DFT results

bare Ge(100) p(2×2) surface with tilted dimers, S atom (bonded to 2 H, and to Ge of the surface) of intact adsorbed H2S, surface coverage 0.78 nm⁻² by r²SCAN on r²SCAN+rVV10 geometries (remark: less sure, as electrons probably drifted into a level that the hole pulls down) → final-state Bader charge of S, including the core-hole charge -0.10 e, ΔN_Bader of the adsorbate (core-hole state minus ground state, overestimates charge transfer) 0.50
Ag [Fm-3m], S on Ag's site at the coherent twin boundary on (111) by r²SCAN (VASP) → Bader charge of S at the site nearest the fault plane -0.7 e, minimum S–Ag separation for the site nearest the fault plane 2.917 Å, S off-site displacement (site nearest the fault plane) 0.00 Å, Bader charge on S in the bulk-like region far from the fault -0.7 e, smallest sulfur–silver separation well away from the fault 2.918 Å, distance of the S atom from its ideal site in the bulk-like region far from the fault 0.00 Å
zinc-blende ZnS, Na_Zn–v_Zn complex, charge -1, atom: S with 1 S at 2.11 Å, 2 Zn at 2.40 Å and 1 Na at 2.61 Å, 2.0 Å from the defect by r²SCAN → ground-state q_Bader(S) -0.55 e, S Bader charge variation ΔQ with respect to the perfect lattice 0.39 e